Simulation summary

the tungsten molybdenum oxide WMoO6 in P-1 was studied in DFT-r2SCAN, where its ΔE_f equals -2.18 eV/atom.